Computed values

According to HSE12s, MoPt3Ni3 (space group P63/m) has a calculated electronic band gap of 0.00 eV.
At the PBEsol level, a (0001)-oriented Co3Zn2Ge2 surface (space group R-3m) (film thickness 6.4 Å) shows a calculated electronic band gap of 0.00 eV.